Computed values

| Formula | Symmetry | Case | Functional | net magnetization [Bohr magnetons per atom] |
|---|---|---|---|---|
| MoSe$_6$V$_2$ | P$\bar{6}$m2, no. 187 | +2% axial strain in the [11$\bar{2}$0] direction | HSE | 0.2 |